DFT results

We ran DFT (PBEsol) on a MoTa3(010) slab (P2_1/m) (9.2 Å thin film) and found that its WF is 4.77 eV.

When a Zn3RhCa2(10-10) slab (P6_3/mmc) (9.2 Å thin film) is calculated with DFT (r2SCAN), the WF is 2.60 eV.

We ran LDA+SOC on a PdCo4Mn(110) slab (P2/m) (4.4 Å thin film) and found that its WF is 4.82 eV.

When a WTiN(110) slab (I4_1md) (4.5 Å thin film) is calculated with DFT-LDA, the WF is 4.06 eV.

We ran DFT (r2SCAN) on a Cu4Ni2Sc(101) slab (I4/mmm) (11.2 Å thin film) and found that its WF is 4.66 eV.

We ran r²SCAN+SOC on a Ga5AuTi6(001) slab (Immm) (11.8 Å thin film) and found that its WF is 4.18 eV.

We ran PBEsol+SOC on a film, in (100) orientation, of NiYb2BaO5 (≈7-Å-thick layer) and found that its WF is 2.31 eV.

When a WNb(001) slab (P4/nmm) (19.4 Å thin film) is calculated with DFT (r2SCAN), the WF is 3.91 eV.

We ran DFT (PBEsol) on the (101) surface of Cr3B2 (P4/mbm) (6.3 Å film) (remark: doubtful) and found that its WF is 4.22 eV.

We ran r²SCAN+rVV10 on the (100) surface of V3Co7 (C2/m) (6.2 Å film) (remark: doubtful) and found that its WF is 4.15 eV.

When a film, in (0001) orientation, of Rh (thickness of about 13 Å, with substitution of the outermost Rh by Ru) is calculated with DFT-LDA, the WF is 5.33 eV.

We ran DFT (r2SCAN) on the (100) surface of Ba3In2Ge2 (Immm) (6.7 Å film) and found that its WF is 2.72 eV.

We ran hybrid DFT (HSE06) on the (001) surface of Ba4AgGe (C2/c) (9.2 Å film) and found that its WF is 2.24 eV.

When a SnMg2SrSi(100) slab (I4mm) (4.6 Å thin film) is calculated with r²SCAN+D3(BJ)-ATM+SOC, the WF is 3.12 eV.

When a PtRh2Ru(100) slab (I-4m2) (3.8 Å thin film) is calculated with DFT (PBEsol), the WF is 5.42 eV.

We ran mBEEF on an InAg8(100) slab (I4/mmm) (17.3 Å thin film) and found that its WF is 4.14 eV.

When the (10-10) surface of CoAuCu4Sn6 (P-3m1) (3.5 Å film) is calculated with HISS, the WF is 4.58 eV.

When an AgTeSe4(110) slab (P2/c) (7.9 Å thin film) is calculated with WC, the WF is 4.94 eV.

When a film, in (100) orientation, of Au6Pd2Hf (film thickness ~12 Å, plane indexed on the ordered lattice) is calculated with DFT (r2SCAN), the WF is 4.62 eV.

When a 2D sheet of TaHfSe2Te2 (Cm) (2 ML) is calculated with GAM (remark: doubtful), the WF is 4.22 eV.

When the (100) surface of YMn2Si2 (I4/mmm) (7.7 Å film) is calculated with optB86b-vdW, the WF is 4.37 eV.

We ran DFT (PBEsol) on a (010) film of Ce2Ru2Al (about 10 Å thick) and found that its WF is 2.57 eV.

When a film, in (11-20) orientation, of NiCo2Si3 (approx. thickness: 8 Å, orientation: {110} (parent cubic basis), substitution: Mn for outermost Co) is calculated with DFT (r2SCAN), the WF is 4.80 eV.

When a SnScSr(100) slab (P4/nmm) (9.5 Å thin film) is calculated with WC, the WF is 2.92 eV.